First-principles data

compound, system, functional, remark, result
sublimation Li2(C11H26N3)2(s) → Li2(C11H26N3)2(g) (C11H26N3 has SMILES CN(C)CCN(C)CC[N-]C(C)(C)C), "P21/c molecular crystal, primitive cell of 4 formula units, disorder represented by an ordered model", rev-vdW-DF2, this method missed its lab check on differences between like compounds; this functional's sublimation energies depend on the pseudopotentials, "static sublimation energy without vibrational contributions 135.9 kJ/mol; subl. enthalpy (298 K, ΔE_static − 2RT approximation) 131.0 kJ/mol; intermolecular cohesive energy (molecules fixed in their crystal conformation) 140.2 kJ/mol; ΔE_intra (crystal conformation → relaxed gas-phase conformation) -4.3 kJ/mol"
solid Mn(C13H23)2 (C13H23 has SMILES C=C(C=C([CH2-])C(C)(C)C)C(C)(C)C), "molecular crystal, SG C2/c, 4 f.u./primitive cell", r²SCAN+rVV10//rev-vdW-DF2, the same calculation in rev-vdW-DF2 missed its lab check on differences between like compounds, "static sublimation energy without vibrational contributions 145.3 kJ/mol; subl. enthalpy (298 K, ΔE_static − 2RT approximation) 140.4 kJ/mol"
solid Fe(C8H9O2)2 (C8H9O2 has SMILES CCOC([O-])=C1C=CC=C1), "molecular crystal, space group P21/c, 4 formula units per primitive cell", r²SCAN-D4//rev-vdW-DF2, the same calculation in rev-vdW-DF2 missed its lab check on differences between like compounds, "static sublimation energy without vibrational contributions 114.2 kJ/mol; subl. enthalpy (298 K, ΔE_static − 2RT approximation) 109.3 kJ/mol; static sublimation energy (D4 dispersion term only) 69.9 kJ/mol"
solid Fe(C7H3N2)(C5H5) (C7H3N2 has SMILES N#CC1=CC=CC1=C=[N-]), "molecular crystal, SG P21/m, 2 f.u./primitive cell", rev-vdW-DF2, this method missed its lab check on differences between like compounds; this functional's sublimation energies depend on the pseudopotentials, static sublimation energy without vibrational contributions 119.7 kJ/mol; molar sublimation enthalpy Δ_subH_m(298 K) 114.0 kJ/mol; intermolecular cohesive energy (molecules fixed in their crystal conformation) 121.8 kJ/mol; ΔE_intra (crystal conformation → relaxed gas-phase conformation) -2.1 kJ/mol